DFT results

1. sphalerite (ZnS), pair made of a sodium substitutional on zinc and an aluminum substitutional on zinc, q = 0: DFT-r2SCAN (remark: such values missed their lab check, which had only other elements) initial-state Zn 2p binding-energy shift from the perfect crystal (mean over 2 atoms 5.1 Å from the defect's centre, the lower in value of 2 sorts there) -0.19 eV, initial-state Zn 2p binding-energy shift from the perfect crystal (mean over 2 atoms 5.1 Å from the defect's centre, the higher in value of 2 sorts there) 0.19 eV, initial-state Zn 2p binding-energy shift from the perfect crystal (one atom 5.8 Å from the defect's centre, the lower in value of 2 sorts there) -0.22 eV, initial-state Zn 2p binding-energy shift from the perfect crystal (one atom 5.8 Å from the defect's centre, the higher in value of 2 sorts there) 0.19 eV